[HSEsol] Cd2Se2TeZn (P3m1): absorption edge at α = 10 μm⁻¹ = 2.891 eV, reflectance at 589 nm = 22.39 %, n at 589 nm = 2.780, optical constant k at λ = 589 nm = 0.197, n at 193 nm = 1.694, optical constant k at λ = 193 nm = 1.938
[PBEsol] LaAlHfO5 (C2/c): absorption edge at α = 10 μm⁻¹ = 4.892 eV, reflectance at 589 nm = 13.13 %, n at 589 nm = 2.137, optical constant k at λ = 589 nm = 0.000, n at 193 nm = 2.501, optical constant k at λ = 193 nm = 0.851